Simulation summary

## clean Ru(0001) surface, reaction RuCpEt(CO)2 → C9H9O2Ru* + H* (by C-H scission; RuCpEt(CO)2 = dicarbonyl(cyclopentadienyl)(ethyl)ruthenium) at a full inhibitor layer of (dimethylamino)trimethylsilane (bound by SiMe3(NMe2) → SiC5H14N* + ½ H2; 1.9 per nm²), 1.57 nm² cell
optB88-vdW//r2SCAN+rVV10 results
remark: not checked against measurements; the inhibitors move aside, over an unknown barrier
reaction energy from the separated reactants to the adsorbed products: -0.62 eV

## alpha-gallium sesquioxide, point defect N_{O}, charge -1, no free-carrier scattering, 1e20 defects/cm³
PBEsol (partly with r2SCAN force constants) + T-matrix and Boltzmann transport results
remark: the same calculation in r2SCAN missed its lab check on dopants that give free carriers; the defect's scattering is probably a little low
mean phonon-defect scattering rate at 1.5 THz (force-constant perturbation only): 0.11 ns⁻¹
mean phonon-defect scattering rate at 2 THz (force-constant perturbation only): 0.48 ns⁻¹
mean phonon-defect scattering rate at 3 THz (force-constant perturbation only): 6.5 ns⁻¹
mean phonon-defect scattering rate at 4 THz (force-constant perturbation only): 29 ns⁻¹
mean phonon-defect scattering rate at 6 THz (force-constant perturbation only): 18 ns⁻¹
mean phonon-defect scattering rate at 8 THz (force-constant perturbation only): 56 ns⁻¹